Calculated properties

* gas-phase reaction MoOF4 + SiH(OSiH3)3 → MoH(OSi(OSiH3)3)F4, second reactant: a molecular model of a hydride; surface modeled: silica: PW6B95-D3(BJ)//ωB97X-D3(BJ) (remark: not checked against measurements) enthalpy of activation at 298 K (singlet pathway, from separated reactants) 110.5 kJ mol⁻¹
* Ru(0001) slab with an ordered (2×2) overlayer of O adatoms in threefold hcp positions (¼ monolayer), surface Ru atom (bonded to H and 9 Ru, and to C of the adsorbate; 1.2 Å below the adsorbate-free surface's top heavy atom) beside intact adsorbed CH2, at a coverage of 0.99/nm²: RPBE ΔSCF on r²SCAN+rVV10 geometries Ru 3d5/2 core-level binding energy relative to EF (calibrated against one experimental peak) 279.73 eV, ΔEB(Ru 3d5/2) relative to the substrate line -0.27 eV
* hexagonal Re3N (#187): HSE06 (remark: not checked against measurements) G/A (ballistic) across (0001) 0.977 ×10¹⁵ S/m², G/A (ballistic) across (10-10) 0.707 ×10¹⁵ S/m², G/A (ballistic) across (11-20) 0.717 ×10¹⁵ S/m², G/A (ballistic) across (10-11) 0.794 ×10¹⁵ S/m², mean ballistic G/A, averaged over all planes 0.860 ×10¹⁵ S/m²
* AlBrCl(ads) → AlCl(ads) + Br(ads) on Al-terminated Al3Ta(110): RPBE//rev-vdW-DF2 (remark: this method puts whole depositions too far uphill) ΔrE for separately adsorbed species 0.40 eV
* monolayer MoS2, after replacing 2.9 S per nm² by F, reaction S(surface) + 1/2 F2(g) → F(surface) + 1/2 S2(g), 1.40 nm² cell: r²SCAN+rVV10 (remark: not checked against measurements) ΔEr averaged over coverage from 0 to this value -0.02 eV
* slab model of the orthorhombic Pca21 Hf0.5Zr0.5O2 (001) surface (free-standing, 6 cation layers), polar axis c, Hf and Zr in alternate planes, with 2 × (O added as a peroxide) on each face per 26 Å² cell, faces named by its polarization as cut: r²SCAN+rVV10 (remark: not checked against measurements; the film left that phase as it relaxed, and what it became depends on the search) separation of cation layers 1 and 2 (layer 1 at the face with positive polarization charge) 2.619 Å, separation of cation layers 2 and 3 (layer 1 at the face with positive polarization charge) 2.642 Å, separation of cation layers 3 and 4 (layer 1 at the face with positive polarization charge) 2.638 Å, separation of cation layers 4 and 5 (layer 1 at the face with positive polarization charge) 2.642 Å, separation of cation layers 5 and 6 (layer 1 at the face with positive polarization charge) 2.628 Å
* gas-phase dissociative electron attachment e⁻ + WO2(OMe)2 → WO(OMe)2⁻ + O: B2GP-PLYP-D3(BJ)//ωB97X-D3(BJ) (remark: not checked against measurements) thermochemical onset at 0 K 6.68 eV
* gaseous Al(iBu)3, name: triisobutylaluminium (TIBA): binary-encounter-Bethe (BEB) theory on Hartree-Fock orbitals with an ωB97M-V threshold (remark: not checked against measurements) total electron-impact ionization cross section at 70 eV 35.5 Å², total electron-impact ionization cross section at 100 eV 34.3 Å², total electron-impact ionization cross section at 200 eV 26.9 Å², total electron-impact ionization cross section at 500 eV 15.6 Å², total electron-impact ionization cross section at 1000 eV 9.41 Å²